First-principles data

compound & system & functional & remark & result \\
\hline
single Cl-for-O substitution in an amorphous oxide with cation composition In:Ga:Zn = 2:2:1 & at an O site originally bonded to In at 2.12 Å, Zn at 2.13 Å, In at 2.19 Å, In at 2.25 Å, Fermi level at the conduction band minimum, against ½Cl2 and ½O2 & HSE06 hybrid DFT & a learned potential made the glass; not checked against measurements; one site in one model; includes a lasting rearrangement of the glass & formation energy at charge -1 3.47 eV \\
MoH2Cp adsorbed on Mo/Si-terminated tetragonal MoSi2(110) & - & rev-vdW-DF2 & this method missed its lab check & energy of formation from Mo(s), CH$_4$(g) and H$_2$(g) 3.85 eV \\
O-vacancy defect near the interface of an amorphous HfO$_2$ film on amorphous InGaZnO$_4$ & 4-coordinated site (all Hf) in a-HfO$_2$, 3.3 Å away from interface 2, E$_F$ at the top of the a-InGaZnO$_4$ valence band, μ set by molecular O$_2$ & HISS & one site in one model; a lower structure may be missing; not checked against measurements & formation energy of the defect with charge q = +2 -3.33 eV \\
OH* on Si-terminated t-WSi$_2$(112) & - & r²SCAN+rVV10//rev-vdW-DF2 & the same calculation in rev-vdW-DF2 missed its lab check & formation energy (reference species: H$_2$O(g), H$_2$(g)) -1.54 eV \\
(N$_2$)_i in a-InZnO (In:Zn = 2:1) & at a site beside a void where it rests at charge 0 as an N2 molecule, with N bonded to Zn at 2.35 Å, and N bonded to Zn at 2.23 Å, Fermi level at the conduction band minimum, against N2 gas & DD-PBE0 & a learned potential made the glass; not checked against measurements; without dispersion; one site in one model & formation energy at charge 0 1.56 eV \\
F on O's site in amorphous InGaZnO4 & at an O site originally bonded to Ga at 1.90 Å, Zn at 2.13 Å, In at 2.18 Å, In at 2.25 Å, Fermi level at the conduction band minimum, against ½F2 and ½O2 & HSE06 hybrid DFT & a learned potential made the glass; not checked against measurements; one site in one model & formation energy at charge +1 -0.73 eV; formation energy at charge -1 0.38 eV \\
self-adatom on Ir(211) precovered with 16.4 B atoms nm⁻² & 1.09 nm² of surface per periodic cell & RPBE//rev-vdW-DF2 & the same calculation in rev-vdW-DF2 missed its lab check on clean surfaces; the surface itself rearranges; an adsorbed state may be short-lived & formation energy relative to Ir(s) -0.29 eV; E$_{ads}$ − E$_{ads}$(clean surface), positive if weaker -0.76 eV \\
CoH(PF3) adsorbed on Co/Si-terminated CoSi(100) & - & r²SCAN+rVV10//rev-vdW-DF2 & the same calculation in rev-vdW-DF2 missed its lab check; the slab's lower magnetic state isn't used & formation energy w.r.t. Co(s) + HF(g) + PH$_3$(g) + H$_2$(g) -2.95 eV \\
SiCl* on Si-terminated TiSi$_2$(021) (C49 phase, cell with a < c < b) & - & optB88-vdW//rev-vdW-DF2 & the same calculation in rev-vdW-DF2 missed its lab check & reaction energy to form it from the gases SiH$_4$, HCl and H$_2$ -1.42 eV \\
nitrogen substituting for oxygen in amorphous indium gallium oxide with In:Ga = 1:2 & threefold O site in the pristine host with Ga at 1.78 Å and In at 2.05 and 2.12 Å, E$_F$ = E$_C$, ½N$_2$ and ½O$_2$ as references & HSE06 (relaxed in HSE06) & a learned potential made the glass; not checked against measurements, and a related check on crystals missed; one site in one model & formation energy at charge 0 4.67 eV; formation energy at charge -1 4.24 eV \\
CH$_3$N* on Al-terminated θ-CuAl$_2$(001) & - & rev-vdW-DF2 & this method missed its lab check & reaction energy to form it from the gases CH$_4$, NH$_3$ and H$_2$ -0.37 eV \\
AlH(N(CH$_3$)$_2$) adsorbed on the W(110) surface & - & RPBE//rev-vdW-DF2 & the same calculation in rev-vdW-DF2 missed its lab check & formation energy w.r.t. Al(s) + CH$_4$(g) + NH$_3$(g) + H$_2$(g) 0.93 eV \\
self-trapped holes (a peroxide at charge +2) in amorphous Ga-Zn oxide (Ga:Zn = 1:5) & on atoms within a few Å of an O site at the top of the valence band, originally bonded to Zn at 1.89 Å, Zn at 1.90 Å, Zn at 1.92 Å, Fermi level at the conduction band minimum, against the perfect film & DD-PBE0 & a learned potential made the glass; not checked against measurements, and a related check on crystals missed; one site in one model & formation energy at charge +2 4.77 eV \\
Ta(NH$_2$)Br(ads) on nitrogen-terminated ε-TaN(10-11) & - & RPBE//rev-vdW-DF2 & the same calculation in rev-vdW-DF2 missed its lab check & formation energy w.r.t. Ta(s) + HBr(g) + NH$_3$(g) + H$_2$(g) -2.52 eV \\
Cl on O's site in amorphous In-Ga-Zn oxide (In:Ga:Zn = 4:1:1) & at an O site originally bonded to Zn at 1.96 Å, In at 2.09 Å, In at 2.14 Å, In at 2.20 Å, Fermi level at the conduction band minimum, against ½Cl2 and ½O2 & r2SCAN meta-GGA & a learned potential made the glass; not checked against measurements; one site in one model; the ion has left its site, so it's more like an interstitial near a neutral vacancy; includes a lasting rearrangement of the glass & formation energy at charge -1 3.98 eV \\
MoO(NH$_2$)Cl on Mo/N-terminated β-Mo$_2$N(001) & - & optB88-vdW//rev-vdW-DF2 & the same calculation in rev-vdW-DF2 missed its lab check & reaction energy of formation from solid molybdenum and the gases HCl, NH$_3$, H$_2$O and H$_2$ -3.81 eV \\
OH_ads on rhodium (211) & - & RPBE//rev-vdW-DF2 & the same calculation in rev-vdW-DF2 missed its lab check & formation energy (reference species: H$_2$O(g), H$_2$(g)) -0.20 eV \\
F on O's site in amorphous In-Ga-Zn oxide (In:Ga:Zn = 1:3:6) & at an O site originally bonded to Ga at 1.82 Å, Ga at 1.83 Å, Zn at 1.98 Å, Fermi level at the conduction band minimum, against ½F2 and ½O2 & HSE06 hybrid DFT & a learned potential made the glass; not checked against measurements; one site in one model; the ion has left its site, so it's more like an interstitial near a neutral vacancy & formation energy at charge -1 0.40 eV \\
interstitial H near the interface of nitrided SiO2 on the polar faces of 4H-SiC & 1.2 Å into the amorphous SiO2 from interface 2, the C face, (000-1), of 4H-SiC against nitrided SiO2, bonded to 1 N at charge +1, bonded to 1 O at charge -1, Fermi level at the VBM of 4H-SiC, against H2 molecules & r2SCAN meta-GGA & one site in one model; its depth differs with its charge; not checked against measurements & formation energy of the defect with charge q = +1 -1.16 eV \\
Ti(CH3CH(CH3)O)N adsorbed on N/Ti-terminated TiN(100) & - & optB88-vdW//rev-vdW-DF2 & the same calculation in rev-vdW-DF2 missed its lab check & reaction energy of formation from solid titanium and the gases CH$_4$, H$_2$O, NH$_3$ and H$_2$ 0.31 eV \\
cyclo[CH$_2$CH$_2$CH$_2$CH$_2$CH] adsorbate on the Si-terminated (111) surface of NiSi$_2$ & - & rev-vdW-DF2 & this method missed its lab check & formation energy (reference species: CH$_4$(g), H$_2$(g)) 2.91 eV \\
amorphous indium gallium zinc oxide (In:Ga:Zn = 5:1:6 in atomic ratio) with interstitial hydrogen & averaged over sites, E$_F$ = CBM, ½H$_2$ reference & HSE06 (relaxed in HSE06) & a learned potential made the glass; not checked against measurements & formation energy at charge +1 -0.89 eV; formation energy in charge state -1 (hydride configurations only for charge -1) 1.17 eV \\
Sc(MeCp)2 adsorbed on Sc/Si-terminated ScSi(010) (axes c < a < b) & - & optB88-vdW//rev-vdW-DF2 & the same calculation in rev-vdW-DF2 missed its lab check & energy of formation from Sc(s), CH$_4$(g) and H$_2$(g) 8.30 eV \\
CH$_2$C(CH)O_ads on ruthenium (10-11) & - & optB88-vdW//rev-vdW-DF2 & the same calculation in rev-vdW-DF2 missed its lab check & reaction energy to form it from the gases CH$_4$, H$_2$O and H$_2$ 2.34 eV \\
Ni(CO)$_3$ adsorbate on a Ni/Si-terminated NiSi(010) slab (bulk axes b < a < c) & - & rev-vdW-DF2 & this method missed its lab check & formation energy w.r.t. Ni(s) + CH$_4$(g) + H$_2$O(g) + H$_2$(g) 4.28 eV \\
Ru(PF$_3$)$_4$ adsorbed at the Ru/Si-terminated (110) face of CsCl-type RuSi & - & rev-vdW-DF2 & this method missed its lab check & formation energy w.r.t. Ru(s) + HF(g) + PH$_3$(g) + H$_2$(g) -8.91 eV \\
one absorbed water molecule (undissociated or split into a hydroxyl pair) in an amorphous oxide with cation ratio In:Ga:Zn = 2:1:1 & at a site beside a void where it rests at charge 0 as two hydroxyls, with O bonded to Zn at 2.07 Å, In at 2.16 Å, In at 2.55 Å, and O bonded to Zn at 1.99 Å, In at 2.10 Å, Fermi level at the conduction band minimum, against water vapour & HSE06 hybrid DFT & a learned potential made the glass; not checked against measurements, and a related check on crystals missed; without dispersion; one site in one model; includes a lasting rearrangement of the glass & formation energy at charge 0 -0.99 eV \\
N on O's site in amorphous In-Ga-Zn oxide (In:Ga:Zn = 1:4:1) & at an O site originally bonded to Ga at 1.85 Å, Ga at 1.90 Å, Ga at 2.13 Å, Zn at 2.20 Å, Fermi level at the conduction band minimum, against ½N2 and ½O2 & DD-PBE0 & a learned potential made the glass; not checked against measurements, and a related check on crystals missed; a single hole may be bound too weakly; one site in one model & formation energy at charge 0 4.72 eV \\
AlO adsorbed on the (100) facet of RuAl with Al as the terminating layer & - & r²SCAN+rVV10//rev-vdW-DF2 & the same calculation in rev-vdW-DF2 missed its lab check & energy of formation from Al(s), H$_2$O(g) and H$_2$(g) -0.87 eV \\
(N$_2$)_i in a-InGaO (In:Ga = 2:1) & relative to N$_2$ gas with E$_F$ at the conduction band minimum, for a void-adjacent site whose q = 0 configuration is molecular N$_2$ with neither N metal-bound & HISS & a learned potential made the glass; not checked against measurements; without dispersion; one site in one model & formation energy at charge 0 1.90 eV \\
CH2CC adsorbed on Si-terminated Mo5Si3(110) & - & RPBE//rev-vdW-DF2 & the same calculation in rev-vdW-DF2 missed its lab check & formation energy (reference species: CH$_4$(g), H$_2$(g)) 4.94 eV \\
N on O's site in amorphous In-Ga oxide (In:Ga = 1:1) & at an O site originally bonded to Ga at 1.88 Å, Ga at 1.93 Å, In at 2.17 Å, Fermi level at the conduction band minimum, against ½N2 and ½O2 & HSE06 (relaxed in HSE06) & a learned potential made the glass; not checked against measurements, and a related check on crystals missed; one site in one model & formation energy at charge +1 5.38 eV; formation energy at charge 0 4.97 eV; formation energy at charge -1 4.09 eV \\